When MnTi7O16 in P2/m, monoclinic is calculated with r²SCAN, the formation energy is -3.14 eV/atom. When Tc2P in Pnma, orthorhombic is calculated with r²SCAN, the volume is 13.3 Å³/atom. We ran r²SCAN on Na3MgAlSnO6 in C2, monoclinic and found that its net magnetic moment is 0.00 μB/atom. We ran r²SCAN on a (100) slab of BeAlF5 in Pnma, orthorhombic and found that its surface energy is 0.83 J/m2.